Simulation summary

hexagonal Zn3TiZr5 [P63/mcm, hexagonal] by r²SCAN => principal component of the electric field gradient at the titanium site -1.02 ×10²¹ V/m², Ti-site field-gradient asymmetry parameter 0.00, Ti quadrupolar coupling magnitude 6.07 MHz, highest ν_NQR(Ti) 1.30 MHz, principal component of the electric field gradient at the zinc site 0.93 ×10²¹ V/m², Zn-site field-gradient asymmetry parameter 0.76
skutterudite IrSb3 by r²SCAN => principal component of the electric field gradient at the antimony site -18.2 ×10²¹ V/m², Sb-site field-gradient asymmetry parameter 0.71, Sb quadrupolar coupling magnitude 239 MHz, highest ν_NQR(Sb) 66.3 MHz
tetragonal Zn4RhTi5 [P4/mmm, tetragonal] by r²SCAN => principal component of the electric field gradient at the rhodium site -5.58 ×10²¹ V/m², Rh-site field-gradient asymmetry parameter 0.00
hexagonal InMgY [P63/mmc, hexagonal] by r²SCAN => principal component of the electric field gradient at the yttrium site -3.50 ×10²¹ V/m², Y-site field-gradient asymmetry parameter 0.00, principal component of the electric field gradient at the magnesium site 0.04 ×10²¹ V/m², Mg-site field-gradient asymmetry parameter 0.00, Mg quadrupolar coupling magnitude 0.193 MHz, highest ν_NQR(Mg) 0.058 MHz
orthorhombic ordered BaIn0.5Al0.5 [Imm2, orthorhombic] by r²SCAN => principal component of the electric field gradient at the indium site -8.15 ×10²¹ V/m², In-site field-gradient asymmetry parameter 0.11, In quadrupolar coupling magnitude 152 MHz, highest ν_NQR(In) 25.3 MHz, principal component of the electric field gradient at the aluminum site -1.44 ×10²¹ V/m², Al-site field-gradient asymmetry parameter 0.15
hexagonal Mo3Hf3As2P [P-62m, hexagonal] by r²SCAN => principal component of the electric field gradient at the hafnium site 13.6 ×10²¹ V/m², Hf-site field-gradient asymmetry parameter 0.76, Hf quadrupolar coupling magnitude 1110 MHz, highest ν_NQR(Hf) 223 MHz, principal component of the electric field gradient at the molybdenum site 3.58 ×10²¹ V/m², Mo-site field-gradient asymmetry parameter 0.51
orthorhombic ordered Ba0.75Sr0.25Sn3 [Pmm2, orthorhombic] by r²SCAN => principal component of the electric field gradient at the strontium site 1.84 ×10²¹ V/m², Sr-site field-gradient asymmetry parameter 0.36, Sr quadrupolar coupling magnitude 13.6 MHz, highest ν_NQR(Sr) 2.24 MHz
monoclinic BeAt2O6 [P21, monoclinic] by r²SCAN => principal component of the electric field gradient at the beryllium site 0.35 ×10²¹ V/m², Be-site field-gradient asymmetry parameter 0.29, Be quadrupolar coupling magnitude 0.443 MHz, highest ν_NQR(Be) 0.225 MHz
tetragonal FeTa8 [I4/mmm, tetragonal] by r²SCAN => principal component of the electric field gradient at the iron site 3.24 ×10²¹ V/m², Fe-site field-gradient asymmetry parameter 0.08
tetragonal Cu4Zr [I4/m, tetragonal] by r²SCAN => principal component of the electric field gradient at the zirconium site -6.66 ×10²¹ V/m², Zr-site field-gradient asymmetry parameter 0.00, Zr quadrupolar coupling magnitude 28.4 MHz, highest ν_NQR(Zr) 8.51 MHz, principal component of the electric field gradient at the copper site -2.07 ×10²¹ V/m², Cu-site field-gradient asymmetry parameter 0.47
orthorhombic Ga3PtBa [Cmcm, orthorhombic] by r²SCAN => principal component of the electric field gradient at the barium site 4.84 ×10²¹ V/m², Ba-site field-gradient asymmetry parameter 0.02, Ba quadrupolar coupling magnitude 27.6 MHz, highest ν_NQR(Ba) 13.8 MHz
tetragonal InY3O [P4/nmm, tetragonal] by r²SCAN => principal component of the electric field gradient at the indium site 3.79 ×10²¹ V/m², In-site field-gradient asymmetry parameter 0.00, In quadrupolar coupling magnitude 70.7 MHz, highest ν_NQR(In) 11.8 MHz, principal component of the electric field gradient at the oxygen site -3.13 ×10²¹ V/m², O-site field-gradient asymmetry parameter 0.00